First-principles data

orthorhombic Ce2Mn3CoB12 in Pmm2, #25 by r2SCAN meta-GGA => E_form -0.56 eV per atom
SrSc2O2 in P4/nmm by r2SCAN meta-GGA => E_form -2.50 eV per atom
tetragonal FeRh2Al3 in P4/mmm, #123 by r2SCAN meta-GGA => E_form -0.84 eV per atom
monoclinic Al2V2O7 in C2/c, #15 by HSE06 hybrid DFT => E_form -2.78 eV per atom
monoclinic BaTi2Te4 in C2/m, #12 by r2SCAN meta-GGA => E_form -1.15 eV per atom
tetragonal Fe5Sn7 in I4mm, #107 by r2SCAN meta-GGA => E_form 0.16 eV per atom
orthorhombic CuAlW2N4 in Pnnm, #58 by r2SCAN meta-GGA => E_form -0.57 eV per atom
cubic perovskite SrCrO3 in Pm-3m, no spin by r2SCAN meta-GGA => E_form -2.54 eV per atom
monoclinic GeV2O7 in C2/c, #15 by r2SCAN+rVV10 => E_form -2.30 eV per atom
cubic ScAg2Ga in Fm-3m, #225 by r2SCAN+rVV10 => E_form -0.30 eV per atom
monoclinic SiTe3 in P21/c, #14 by r2SCAN+rVV10 => E_form 0.00 eV per atom
Cr2In2C in P-3m1 by r2SCAN meta-GGA => E_form 0.08 eV per atom